Simulation summary

[r2SCAN on HSE06 geometries] 4H-silicon carbide, complex formed by a Be-on-Si substitution and a vanadium-on-Si substitution, 4H polytype, charge 0, spin 1/2, on the hexagonal site of Si and the quasi-cubic site of Si, about C1 symmetry, nucleus: V with 4 C at 1.85 to 1.97 Å, part of the defect, 4.45 Å from the atom with the most spin (remark: transition-metal guests' couplings missed their lab check): ⁵¹V isotropic HFCC = 0.29 MHz, A_dip(⁵¹V) (A∥ = A_iso + 2A_dip) = 1.74 MHz